an unsupported 10-cation-layer (101) slab cleaved from ferroelectric o-HfO2 (Pca21) (polar c axis, bare surfaces) was studied in r2SCAN+rVV10 (remark: not checked against measurements; it may have no barrier to the lower form; only metastable), where its average bond length of 2-fold coordinated O at the negative polar surface equals 1.98 Å, its average net Bader charge of O with 2 cation neighbors at the P− surface equals -1.24 e, its average bond length of 3-fold coordinated O at the negative polar surface equals 2.12 Å and its average net Bader charge of O with 3 cation neighbors at the P− surface equals -1.30 e.
Within r2SCAN meta-GGA, an H atom (neighbours Zn at 1.63 Å (which has 3 O), Ga at 1.90 Å (4 O); nearest O at 2.46 and 2.55 Å) at interstitial H (charge -1; as H on metal; nearest metals Zn at 1.6 Å, Ga at 1.9 Å, Zn at 2.7 Å, Zn at 3.0 Å and Zn at 3.6 Å) in amorphous InGaZnO4 (remark: such values missed their lab check, which had only other elements; a learned potential made the glass; usually not the lowest form at this charge) is found to have a NQCC C_Q for ²H of 0.058 MHz and an EFG asymmetry parameter η of 0.41.
a rearranged form of α-cristobalite SiO2(101) with NH2, after replacing 1.2 NH2 per nm² by Cl (in-plane supercell area: 1.63 nm2) was studied in r2SCAN+rVV10 (remark: the surface is metastable, as it has a lower form), where its ⟨q_Bader⟩ before modification, surface Si sites taking up 1 added Cl equals 3.33 e, its average Bader charge on surface Si atoms with 1 added Cl, after surface modification equals 3.30 e, its initial mean bond distance to back-bonded O neighbours, intact bonds, for surface Si that takes up 1 added Cl equals 1.622 Å and its mean bond distance from surface Si carrying 1 added Cl to its back-bonded O neighbours, intact bonds, after modification equals 1.608 Å.
Within r2SCAN-D4//ωB97X-D3(BJ), the gas-phase dissociative electron attachment e⁻ + Sn(OtBu)2 → Sn(OtBu)⁻ + OtBu (remark: not checked against measurements) is found to have a 0 K thermochemical limit for the reaction of 2.39 eV.